Computed values

Within r2SCAN meta-GGA, Ba2PdCuP2 (No. 187) is found to have a small-sphere absorption in water over the 400–700 nm range of 18 μm²/μm³ and a small-sphere absorption in water over the 700–1350 nm range of 10 μm²/μm³.
LaZn2Ge2 (No. 139) was studied in r2SCAN meta-GGA, where its small-sphere absorption in water over the 400–700 nm range equals 12 μm²/μm³ and its small-sphere absorption in water over the 700–1350 nm range equals 4.5 μm²/μm³.
Within r2SCAN meta-GGA, ordered In0.5Ga1.5Sn (No. 63) is found to have a small-sphere absorption in water over the 400–700 nm range of 7.0 μm²/μm³ and a small-sphere absorption in water over the 700–1350 nm range of 1.4 μm²/μm³.
AuGeBi (No. 5) was studied in r2SCAN+rVV10, where its small-sphere absorption in water over the 400–700 nm range equals 9.4 μm²/μm³ and its small-sphere absorption in water over the 700–1350 nm range equals 2.1 μm²/μm³.
La2Ru2Al (No. 64) was studied in r2SCAN meta-GGA, where its small-sphere absorption in water over the 400–700 nm range equals 12 μm²/μm³ and its small-sphere absorption in water over the 700–1350 nm range equals 3.7 μm²/μm³.
Within r2SCAN meta-GGA, LaIrPt (No. 74) is found to have a small-sphere absorption in water over the 400–700 nm range of 13 μm²/μm³ and a small-sphere absorption in water over the 700–1350 nm range of 3.1 μm²/μm³.
Within r2SCAN meta-GGA, Ta4MoIr5 (P4/mmm) is found to have a small-sphere absorption in water over the 400–700 nm range of 8.5 μm²/μm³ and a small-sphere absorption in water over the 700–1350 nm range of 7.0 μm²/μm³.
Yb3Pt2Ga9 (No. 71) was studied in r2SCAN meta-GGA, where its small-sphere absorption in water over the 400–700 nm range equals 12 μm²/μm³ and its small-sphere absorption in water over the 700–1350 nm range equals 3.9 μm²/μm³.
Within r2SCAN meta-GGA, HfRh2Pt (No. 123) is found to have a small-sphere absorption in water over the 400–700 nm range of 9.0 μm²/μm³ and a small-sphere absorption in water over the 700–1350 nm range of 4.9 μm²/μm³.
Within r2SCAN meta-GGA, Zr6ZnGa (No. 200) is found to have a small-sphere absorption in water over the 400–700 nm range of 14 μm²/μm³ and a small-sphere absorption in water over the 700–1350 nm range of 3.5 μm²/μm³.
Within r2SCAN meta-GGA, AgAl7 (No. 166) is found to have a small-sphere absorption in water over the 400–700 nm range of 3.7 μm²/μm³ and a small-sphere absorption in water over the 700–1350 nm range of 0.97 μm²/μm³.
Sr3CaCu (No. 221) was studied in r2SCAN meta-GGA, where its small-sphere absorption in water over the 400–700 nm range equals 65 μm²/μm³ and its small-sphere absorption in water over the 700–1350 nm range equals 7.1 μm²/μm³.
CoSbTe (Pmn21) was studied in r2SCAN meta-GGA, where its small-sphere absorption in water over the 400–700 nm range equals 7.8 μm²/μm³ and its small-sphere absorption in water over the 700–1350 nm range equals 1.7 μm²/μm³.
Within r2SCAN meta-GGA, La2Pd4InGa3 (No. 115) is found to have a small-sphere absorption in water over the 400–700 nm range of 29 μm²/μm³ and a small-sphere absorption in water over the 700–1350 nm range of 4.9 μm²/μm³.
Sr2AgZn4In3 (No. 115) was studied in r2SCAN meta-GGA, where its small-sphere absorption in water over the 400–700 nm range equals 21 μm²/μm³ and its small-sphere absorption in water over the 700–1350 nm range equals 5.4 μm²/μm³.
Within r2SCAN meta-GGA, La2MgSn (Fm-3m) is found to have a small-sphere absorption in water over the 400–700 nm range of 15 μm²/μm³ and a small-sphere absorption in water over the 700–1350 nm range of 5.9 μm²/μm³.